Computed values

Compound & Space group & Method & Volume by AFQMC [Å³ per atom] & Correction by AFQMC to the volume [%] & Bulk modulus by AFQMC [GPa] \\
\hline
ScTh$_{3}$P$_{2}$O$_{3}$N & P3m1, #156 & AFQMC on the volume (with the RPA's size correction) & 17.96 & -0.1 & 142 \\